DFT results

1. SiO2/4H-SiC(1-100) interface with one nearby C atom replaced by Si, 0.2 Å into the amorphous SiO2 from interface 1, at a site bonded to 1 O + 3 Si: HSE06 (remark: one site in one model; one charge is only metastable; this method missed its lab check) vertical charge transition level (charge -1 to 0) above the valence-band maximum of 4H-SiC 2.88 eV, E_relax after vertical transition (-1 → 0) 0.76 eV, ΔQ (0/-1) 2.7 amu^½ Å